With HSE06 + spin-orbit coupling, we obtain for n-type carriers in NaNbO2 (sodium niobium oxide) (#194) a S (900 K, doping 1e+18 cm⁻³) of -830 μV/K, a S (900 K, doping 1e+19 cm⁻³) of -632 μV/K, a S (900 K, doping 1e+20 cm⁻³) of -434 μV/K and a S (900 K, doping 1e+21 cm⁻³) of -240 μV/K.